Simulation summary

Within r2SCAN+rVV10, the (110) surface of LiZrRhSn (space group F-43m) (6.8 Å film) (remark: doubtful: it includes the strain energy of another functional's geometry) is found to have a surface energy of 1.82 J/m^2.